Y2ScRu9 in R-3m by r²SCAN => ΔH_f -0.1 eV per atom
GaZnCu6 in P-6m2, #187 by r²SCAN => calculated VBM–CBM gap 0.0 eV
Zn3Hg3S4Se2 in P3m1, #156, +1.5% [11-20] uniaxial strain by B3PW91 => calculated smallest valence-to-conduction band gap at the same k-point 1.017 eV
Ga4Ni4Ru3FeMn4 in P-43m, #215, -0.75% [111] uniaxial strain by r²SCAN => DOS near E_F (about ±0.4 eV) 0.510 states/eV per atom, spin polarization near E_F 63.14 %, largest single-site spin moment (m_max) 3.419 μB, energy relative to the unstrained structure 0.694 meV per atom, stress along the uniaxial loading direction (positive for tension) -2.448 GPa